Computed values

crystal  symmetry  system  method  remark  result
wurtzite aluminum nitride  P6₃mc  Ca replacing Al, charge 0, spin 1/2, about Cs symmetry, nucleus: Al with 4 N at 1.86 to 1.94 Å, 1.94 Å from the atom with the most spin  DD-PBE0 on HSE06 geometries  -  ²⁷Al quadrupolar coupling constant 9.20 MHz; Voronoi spin population of the atom -0.001 electrons
Al₂SbAs  P-4m2  O at an interstitial site, ordered alloy  DD-RSH-CAM  a lower state may be missing; this method missed its lab check on levels  zero-phonon line for hole capture in charge state -2 0.92 eV; structural relaxation energy after a defect of charge -2 captures a hole 0.37 eV; crossing-point barrier for nonradiative multiphonon hole capture by the center in charge state -2 0.21 eV; emission peak energy for radiative hole capture in charge state -2 0.55 eV
m-zirconia  -  Ta–H complex (Ta_Zr–Hᵢ), global-minimum configuration found for each charge state  r2SCAN  not checked against measurements  P_min (q = 0), lowest principal value of the elastic dipole tensor Pij (P > 0 for expansion) -6.1 eV; second-largest principal component of the elastic dipole tensor for charge state 0 (positive if the defect expands the lattice) -2.2 eV; largest principal value of the elastic dipole tensor in charge state 0 (positive for lattice expansion) -1.4 eV
aluminum (111) (clean starting surface, added hydrogen coverage 7.3 nm⁻²)  -  recoil ejection of AlH from the surface, kick along the outward normal to the group AlH as a whole, which has 2 Al-Al and 3 Al-H bonds to the surface and whose Al lies 1.58 Å below the highest atom, 0.83 nm² cell at 0 K, one trajectory after a recoil of 3.967 eV, the departing fragment being the kicked atoms with any ligands that hung on them, less any that have broken away  r²SCAN molecular dynamics  the fragment may still share charge with the slab where its flight was stopped  Δz(t = 10.15 fs) of the outgoing fragment 0.51 angstrom; Δz(t = 21.87 fs) of the outgoing fragment 1.02 angstrom; Δz(t = 37.5 fs) of the outgoing fragment 1.52 angstrom; Δz(t = 55.28 fs) of the outgoing fragment 2.04 angstrom; Δz(t = 72.87 fs) of the outgoing fragment 2.51 angstrom
Sb on B's site beside an adatom of H in free-standing monolayer h-BN  -  -  rev-vdW-DF2  depends on the cell's size; a lower bound, as the guest's own compounds aren't counted; not checked against measurements  formation energy when neutral (B-rich, with Sb from solid Sb and H from H2 gas) 5.01 eV; formation energy when neutral (N-rich, with Sb from solid Sb and H from H2 gas) 2.46 eV
perovskite (BaTiO₃)_8 containing 2 Ba-site Sr and 2 Ti-site Zr  -  1 SQS, σ = 0, Cm, apc ≤ bpc ≤ cpc, monodomain, 0 K, clamped lattice  LDA  the same calculation in r2SCAN+rVV10 missed its lab check; the cell is polar, so this may be a frozen ferroelectric's response; its symmetry isn't settled  lowest principal static k-value 32.9; intermediate principal static dielectric constant 72.5; largest principal component of the total (electronic + ionic) static dielectric tensor 76.2
reaction SiH2Cl2* → SiH2Cl* + Cl* on Si-terminated IrSi(011) (axes b < a < c) precovered with 8.9 Cl per nm²  -  simulation cell of 1.57 nm² in the surface plane  optB88-vdW//rev-vdW-DF2  not checked against measurements; the layer rearranges into a higher form than its reference, and a lower one may exist  reaction energy at infinite separation of the adsorbed species 0.13 eV
elementary step SiH₃N(C(CH₃)(NCH₃))(CH₃)* → SiH₃* + Me-amd* on the (111) surface of nickel  -  Me-amd: N,N'-dimethylacetamidinate  rev-vdW-DF2  this method missed its lab check; it probably has a faster way to split; only an estimate, as no saddle converged; a reactant or product has no intact minimum  transition-state energy referenced to the vapor-phase reactant -0.29 eV
fluorine loss from adsorbed CH₃F (CH₃F* → CH₃* + F*) on the Ni/Si-terminated NiSi(010) slab with bulk axes b < a < c  -  -  harmonic transition-state theory on RPBE//rev-vdW-DF2  a structure isn't fully relaxed  log10 of the reverse rate coefficient in s⁻¹ per surface site at 300 °C, for unit coverages of the reacting species -13.0; log10 of the reactive sticking coefficient at 300 °C -8.3
adsorbate-free Rh (111) facet  -  C atom (bonded to 3 H and C; one of 3 alike) of intact adsorbed tBuNH2, adsorbed at a surface density of 1.01 × 10¹⁴ per cm²  r²SCAN ΔSCF on r²SCAN+rVV10 geometries  its lab check passed, but had no case like this  C 1s core-level binding energy relative to EF (calibrated against one experimental peak) 284.56 eV
cubic (zinc blende) AlN with 2.08% cation substitution by Ti and 2.08% anion substitution by C  -  fully relaxed, single Al₄₇TiCN₄₇ SQS  PBEsol  not checked against measurements  lattice constant a 4.385 angstrom
TaN  P-62m  Os on Ta's site, the lowest of the inequivalent sites  RPBE on r²SCAN geometries  not checked against measurements; may not be converged with the cell's size  solution energy of Os relative to bulk Os and bulk Ta 3.85 eV
alpha-cristobalite SiO₂ (101) surface carrying 4.9 × 10¹⁴ single silanols/cm²  -  band of the antisymmetric Si-O stretch of O bonded to C and Si (mixed with the skeletal bend at Si bonded to C and three O; 2 modes per cell) at the reacting site after the step O-H* + Si(nPr)(OMe)3 → O-Si(nPr)(OMe)2* + MeOH, lateral cell size 1.6 nm²  r²SCAN+rVV10  the product may have lower forms  mean length of the bonds involved in the stretch 1.642 angstrom; longitudinal interatomic force constant (Cartesian IFC) of the bond 23.5 eV/Å²; weight of the assigned motion in the band 29 %
Si₀.₅Ge₀.₅(100)-(2×1):H surface with one H bonded to each dimer atom  -  recoil ejection of H from the surface, initial kinetic energy 4.046 eV on the highest H atom (1 H-Ge bond to the surface), velocity 50° from the outward normal at a random open azimuth, 1.22 nm² cell, 0 K, one trajectory  r²SCAN molecular dynamics  -  upward displacement of the H atom at 3.5 fs 0.53 angstrom; upward displacement of the H atom at 10.19 fs 1.01 angstrom; upward displacement of the H atom at 22.13 fs 1.50 angstrom; upward displacement of the H atom at 38.02 fs 2.01 angstrom; upward displacement of the H atom at 56.94 fs 2.51 angstrom
Ta4N5  I4/m  dissolved Sb, rich limits set by the pure elements or spontaneous vacancies, ignoring other compounds  optB86b-vdW on r²SCAN geometries  not checked against measurements; a lower, disordered structure isn't counted; a lower resting form isn't counted; this route is in doubt  equilibrium activation energy for diffusion by the interstitial mechanism, relative to its most stable site (Ta-rich limit) 5.63 eV; equilibrium activation energy for diffusion by the interstitial mechanism, relative to its most stable site (N-rich limit) 6.79 eV
bixbyite yttrium oxide  -  Al–vacancy complex (Al_Y–Va_O), charge 0, C1 symmetry, atom: the defect's Al, with 3 O as neighbours  r2SCAN  -  highest single-atom vibrational wavenumber with all other atoms frozen 396 cm^-1; Einstein wavenumber along the intermediate principal axis (all other atoms fixed) 380 cm^-1; lowest vibrational wavenumber from the single-atom partial Hessian (all other atoms frozen) 293 cm^-1
the reaction SiFCH3* → CH3* + SiF* on Si-terminated Mo5Si3(110)  -  -  optB88-vdW//rev-vdW-DF2  the same calculation in rev-vdW-DF2 missed its lab check  forward activation barrier from the adsorbed reactant 1.55 eV
gaseous PtO  -  name: platinum monoxide  binary-encounter-Bethe (BEB) theory on Hartree-Fock orbitals with an ωB97M-V threshold  not checked against measurements  Maxwell-averaged electron ionisation rate coefficient ⟨σv⟩ at Te = 2 eV 1.9e-16 m³/s; Maxwell-averaged electron ionisation rate coefficient ⟨σv⟩ at Te = 5 eV 9.9e-15 m³/s
alpha-alumina  -  Ge–Zr complex (Ge_Al–Zr_Al), charge -1, spin 1/2, about C3 symmetry, nucleus: Ge with 3 O at 2.00 to 2.01 Å, part of the defect and with the most spin  PBEsol on HSE06 geometries  the isotropic part lacks core polarization  a_iso(⁷³Ge) -180 MHz; anisotropic ⁷³Ge hyperfine coupling constant b (A∥ = a + 2b) -25.5 MHz
4H-silicon carbide  -  Mo replacing Si, 4H polytype, charge -1, spin 3/2, on the quasi-cubic site of Si, about Cs symmetry, nucleus: C with 3 Si at 1.85 Å and 1 Mo at 2.09 Å, 2.09 Å from the atom with the most spin  r²SCAN on HSE06 geometries  -  Voronoi spin population of the atom 0.063 electrons
fluorinated wz-ZnO(10-10), 11.9 F nm⁻²  -  ligand transfer F* + BCl3 → Cl* + BFCl2, which hands Cl to a top Zn atom (originally bonded to 4 F and 1 O; already with 1 Cl in place of as many F), lateral cell area of 1.34 nm²  RPBE//r²SCAN+rVV10  r2SCAN+rVV10 missed its lab check on barriers; a barrierless path may exist; the saddle covers only part of the step; the surface is metastable, as it has a lower form  energy barrier from the start of the reaction path 0.27 eV; transition-state energy relative to the separated reactants 0.71 eV; activation energy of the reverse reaction, measured from the adsorbed products 1.14 eV
one O atom on free-standing graphene with a six-atom hole (one ring) whose 6 rim atoms are replaced by O  -  at the TS for diffusion through the layer  rev-vdW-DF2 on r²SCAN+rVV10 geometries  the top is that of leaving the landing site, not of the opening itself; changing places with one of the sheet's atoms may be far easier  net spin moment 1.98 μB
adsorbed Al(N(CH₃)₂)2[MeC(NMe)2] on the aluminum/scandium-terminated (111) surface of Al₃Sc  -  Me-amd: N,N'-dimethylacetamidinate  detailed balance with unit sticking on rev-vdW-DF2  this method missed its lab check on binding energies  log10 of the desorption rate constant in s⁻¹ at 200 °C 2.3
normal As–As bond plus one extra S atom near the interface of Al₂O₃ with As-terminated In₀.₅Ga₀.₅As(001)  -  1.2 Å below the upper Al₂O₃/As-terminated In₀.₅Ga₀.₅As(001) interface (interface 1), in the In₀.₅Ga₀.₅As  HISS  one site in one model; the passivant doesn't stay bonded at the defect; includes a wider rearrangement of the stack; not checked against measurements  passivation reaction energy (negative if exothermic) exchanging atoms with orthorhombic S8 (Fermi level at mid-gap of In0.5Ga0.5As) -0.63 eV; passivation reaction energy (negative if exothermic) from H2S, releasing H2 (Fermi level at mid-gap of In0.5Ga0.5As) -0.13 eV
wurtzite Al0.67Sc0.33N with Y on 16.7% of the cation sites  -  (0001) film at +1% biaxial strain, one quasi-random Al24Sc16Y8N48 cell, uniform polarization reversal through the layered hexagonal structure  HSE06 on r²SCAN+rVV10 geometries  -  calculated bandgap energy (at the transition state) 2.04 eV
gaseous InF3(thf)  -  name: trifluoro(tetrahydrofuran)indium  binary-encounter-Bethe (BEB) theory on G0W0 levels//ωB97X-D3(BJ)  this method missed its lab check  peak total electron-impact ionisation cross-section 18.9 Å²
transition state of the gas-phase abstraction V(N(CH3)2)4 + CH3 → V(CH3NCH2)(N(CH3)2)3 + CH4  -  triplet pathway  ωB97X-D3(BJ)  -  length of the breaking C–H bond 1.26 angstrom; MBO(C–H) for the breaking bond 0.61; forming C–H bond length 1.48 angstrom; Mayer bond order of the developing carbon–hydrogen bond 0.42
tetragonal germanium dioxide  -  Fe replacing Ge, charge 0, spin 1, about D2h symmetry, nucleus: O with 1 Fe at 1.87 Å and 2 Ge at 1.87 to 1.91 Å, 1.87 Å from the atom with the most spin, mean of 4 alike  HSE06  -  principal component of A(¹⁷O) with the smallest absolute value 1.32 MHz; ¹⁷O A-tensor eigenvalue of intermediate magnitude 8.44 MHz; oxygen-17 hyperfine interaction tensor eigenvalue farthest from zero -12.9 MHz; core-polarization contribution to the ¹⁷O isotropic hyperfine coupling constant 0.89 MHz
aqueous-phase reaction of two molecules of HF with the low-k SiCOH model cluster Si(OH)F₂–CH₃ that breaks the Si–C bond  -  explicit solvation by 3 extra waters, 1 molar etchant in preassociated form, associative channel  ωB97M-V/SMD//B3LYP-D4  this method missed its lab check; B3LYP-D4 and ωB97M-V disagree, so the saddle may be misplaced  gas-phase ΔEel part of the activation Gibbs energy at 25 °C 108.4 kJ/mol; continuum solvation contribution to the Gibbs energy of activation at 25 °C -39.9 kJ/mol; ZPE correction to the activation free energy at 25 °C 9.9 kJ/mol; ΔH_therm contribution to ΔG‡(25 °C) -2.5 kJ/mol; activation entropy term −TΔS‡ at 25 °C 61.0 kJ/mol
the aqueous cleavage of the Si-C bond of Si(OH)3-CH3 (a cluster model of a low-k organosilicate) by OH⁻  -  4 further explicit waters, etchant at 1 mol/L, associative path  PBE0-D3(BJ)/SMD//B3LYP-D4  this method missed its lab check; the change with temperature is unreliable; B3LYP-D4 and ωB97M-V disagree, so the saddle may be misplaced  log10 of the reaction rate per bond in 1/s from the Eyring equation at 80 °C with 1 M etchant -7.6
cleavage by H₃PO₄ jointly with H₃O⁺ in water of the Si-O bond linking Si(CH₃)₃ and OSi(OH)₃ in a cluster model of a silylated oxide or low-k film  -  direct mechanism with no adduct intermediate, 3 additional explicit waters, preformed etchant complex at 1 mol/L  ωB97M-V/C-PCM//B3LYP-D4  this method missed its lab check  Gibbs free energy of activation ΔG‡ at 25 °C for the greatest climb from the reactants or any previously reached minimum 109.0 kJ/mol; log₁₀(k_TST/s⁻¹) per bond (25 °C, [preassociated etchant] = 1 M) -6.3
adsorbed NH₂ on amorphous Ta₂O₅ at an OH coverage of 4.7 groups per nm²  -  coverage 0.79 per nm², reacted: NH4 (with H2 from the surface, unbound)  RPBE-D3//r²SCAN+rVV10  not checked against measurements; one small patch, and a learned potential made the glass; the surface is metastable, as it has a lower form; other products may be lower  adsorption energy of the reacted state relative to the gas-phase molecule (negative if exothermic) -1.08 eV